Crystal & Symmetry & Functional & Lowest q = 0 optical phonon frequency ν$_{opt}$ (minus sign if imaginary) [cm-1] \\
\hline
TaW$_2$N$_3$ & P-6m2, No. 187 & PET-MAD-S 1.6 (machine-learned potential) & 75.80 \\